Simulation summary

Crystal  Symmetry  Theory  Remark  Formation energy per atom [eV/atom]
Cs2BaMnBr6  P-3m1  SCAN+rVV10  doubtful: it includes the strain energy of another functional's geometry  -2.04
Nb6RhPt  Pm-3  LAK  -  -0.41
YGaCO  R-3m  DFT-LDA  doubtful: it includes the strain energy of another functional's geometry  -1.54
Mg3Hg2Se3Te2  Cm  PET-OMat-S (machine-learned potential)  -  -0.73
AuS2I  C2221  BEEF-vdW  -  -0.12
Mg2HfZn3  P4/mmm  PET-MAD-S 1.6 (machine-learned potential)  -  -0.15
lithium hexafluorotitanate (Li2TiF6)  P-31m  rev-vdW-DF2  -  -3.32
PbSr3S4  P4/mmm  HSE06 hybrid DFT  -  -1.90
Ta3VPt4Al4  P-43m  HSE06 hybrid DFT  -  -0.78
HfZrGe  P4/nmm  PET-OMAD-S (machine-learned potential)  -  -0.67
Pd2AuInSn  P3m1  HSE06 hybrid DFT  doubtful: it includes the strain energy of another functional's geometry  -0.53
Co4HfGa3  Im-3m  MACE-MPA-0 (machine-learned potential)  -  -0.34
La7In  Fm-3m  HSE06 hybrid DFT  doubtful: it includes the strain energy of another functional's geometry  -0.12
Sc2ZrN3  Immm  HSE06 hybrid DFT  -  -2.05
Mn2Co3Ga  Cmmm  r2SCAN meta-GGA  -  -0.19
InAl6P6As  R3m  DFT-LDA  doubtful: it includes the strain energy of another functional's geometry  -0.51